crystal, symmetry, method, computed bandgap [eV]
Ag2CdSiTe2Se2, P1, DFT-HSE06, 1.54